## Zr2IrAl3 in No. 166, (11-23) surface plane
DFT-r2SCAN results
E_vac − EF: 4.04 eV